AM05 run on BeZn3Se4 (beryllium zinc selenide) (space group R3m, no. 160) finished: theoretical E_g^dir = 1.624 eV
PBE0 run on SnGeSi4 (space group P3m1, no. 156), at a pressure of 8 GPa finished: theoretical band gap E_g = 1.1 eV
rev-vdW-DF2 run on Ti-Nb-Mo compound TiNbMo3 (space group R3m, no. 160) (remark: doubtful: it includes the strain energy of another functional's geometry) finished: heat of formation = -0.1 eV per atom
MS0 run on Ti-In compound Ti4In3 (space group P6/mmm, no. 191) finished: theoretical band gap E_g = 0.0 eV